First-principles data

[BEEF-vdW] Bi2LaO4I [P4/mmm]: elastic constant C33 = 69.31 GPa, elastic constant C44 = 16.57 GPa, Poisson's ratio (Hill average) = 0.283, longitudinal speed of sound in a polycrystal = 3.580 km/s, transverse speed of sound in a polycrystal = 1.968 km/s, elastic Debye temperature = 238.8 K
[evGW@r2SCAN] RbCl3 [R-3m], on the lattice of KCl3: theoretical band gap = 6.98 eV
[r²SCAN] anatase TiO2 [I41/amd], +2% biaxial strain in the (001) plane: energy relative to the unstrained cell = 8.609 meV/atom, mean in-plane stress, positive in tension = 6.083 GPa
[r2SCAN0] CH7Ga3O [P-1], -2.4% biaxial strain in the (010) plane: theoretical band gap = 4.56 eV
[DFT-LDA] Heusler SnNi2U: elastic constant C44 = 41.45 GPa, Poisson's ratio (Hill average) = 0.364, longitudinal speed of sound in a polycrystal = 4.443 km/s, transverse speed of sound in a polycrystal = 2.057 km/s, elastic Debye temperature = 274.8 K
[WC] ordered In0.4Al0.6As0.8Sb0.2 [Imm2]: volume = 26.1 Å³ per atom
[BEEF-vdW] SnCr2CuO6 [R3]: theoretical band gap = 0.00 eV
[vdW-DF-C09] KAu2P [I-42d], -1.5% biaxial strain in the (001) plane: hole mass (harmonic mean over directions) = 0.235 m_e
[r²SCAN] Pt4B [R-3m]: density of states within about 0.2 eV of the Fermi level = 0.605 states/eV per atom
[GGA-PBEsol] VRbN2 [Fd-3m]: bulk modulus = 110 GPa
[GGA-PBEsol] Cu3AsSSe3 [Cm]: lattice constant a = 7.700 Å, lattice constant b = 7.751 Å, lattice constant c = 6.629 Å, density = 5.488 g/cm³, mean distance to the nearest neighbour = 2.295 Å, β of the conventional cell = 125.1 °
[DFT-LDA] In2PAs [P-4m2]: transverse speed of sound in a polycrystal = 2.398 km/s, elastic Debye temperature = 269.6 K
[HSE] MnFe5Co6 [Cmmm]: magnetic moment = 2.44 μB per atom
[r²SCAN] RbKH2I4 [I4]: electron effective mass = 0.75 electron masses
[r²SCAN] ScSeO [P-1]: Poisson's ratio (Hill average) = 0.152, transverse speed of sound in a polycrystal = 2.744 km/s, elastic Debye temperature = 346.3 K
[MACE-MPA-0 (machine-learned potential)] AlY3O6 [R3]: lowest optical phonon at the zone centre (negative if imaginary) = 149.9 cm⁻¹
[r²SCAN] Au5Sn [R32], +4.5% shear strain between [0001] and [1-100]: mean distance to the nearest neighbour = 2.899 Å, shortest distance from Sn to its first shell of neighbours = 2.922 Å, longest distance from Sn to its first shell of neighbours = 3.035 Å
[rev-vdW-DF2] HP1-SiS2 [P2_1/c], -3.6% uniaxial strain along [001], other dimensions held: hole mass (harmonic mean over directions) = 1.184 m_e, energy relative to the unstrained cell = 7.884 meV/atom, uniaxial stress, positive in tension = -3.077 GPa
[WC] C12H30I4N2 [C2/m], at 1.5 GPa: electron effective mass = 1.56 electron masses
[HSE06+D3] C6H8FNS2 [P4_1]: theoretical band gap = 4.90 eV
[GGA-PBEsol] Al2Ga3P4As [R3m]: volume = 20.7 Å³ per atom
[HSE] ScGeBiTe4, two-dimensional crystal, +0.75% biaxial strain in its plane: mean distance to the nearest neighbour = 2.959 Å, height between the outermost atoms = 10.55 Å, shortest distance from Sc to its first shell of neighbours = 2.856 Å, longest distance from Sc to its first shell of neighbours = 3.107 Å
[GGA-PBEsol] Mo4W5 [C2/m], -3% biaxial strain in the (001) plane: volume = 15.0 Å³ per atom
[vdW-DF3-opt2] Ba2CdSeO6 [Fm-3m]: shear modulus (Hill average) = 63.45 GPa, Young's modulus (Hill average) = 161.9 GPa, elastic constant C11 = 202.6 GPa, elastic constant C12 = 79.58 GPa, elastic constant C44 = 64.79 GPa, Poisson's ratio (Hill average) = 0.276